Computed values

Formula, System, Method, Remark, Result
"1.4×10²¹ cm⁻³ Si-doped GaAlAs₂ (P-4m2 host, As-site dopant fraction 6.25%)", "ordered alloy, periodic array of neutral dopants, at the undoped r2SCAN lattice, no spin-orbit coupling", LAK on r²SCAN geometries, not checked against measurements, EV − EF (undoped host with the same number of holes in jellium) 0.284 eV
SiGe (F-43m) at 6.25% Be occupancy of the Ge site (1.5×10²¹ Be atoms per cm³), "ordered alloy, periodic array of neutral dopants, at the undoped r2SCAN lattice, no spin-orbit coupling", TASK on r²SCAN geometries, not checked against measurements; the Fermi level is uncertain, EV − EF 0.772 eV; EC − EF 1.716 eV
AlSb (F-43m) with Be on 3.12% of the Al sites (5.4×10²⁰ cm⁻³), "periodic array of neutral dopants, at the undoped r2SCAN+rVV10 lattice, no spin-orbit coupling", TASK on r²SCAN geometries, not checked against measurements, EV − EF 0.179 eV; EC − EF 2.237 eV
"2H-MoS₂:P (P63/mmc, [P] = 5.8×10²⁰ cm⁻³, 1.56% of S sites)", "bulk layered crystal, periodic array of neutral dopants, at the undoped r2SCAN+rVV10 lattice, no spin-orbit coupling", r²SCAN on r²SCAN+rVV10 geometries, not checked against measurements, rigid-band EV − EF of the undoped host at the same hole density 0.321 eV; rigid-band DOS at EF of the host at the same p-type carrier concentration 2.9e+21 per eV per cm³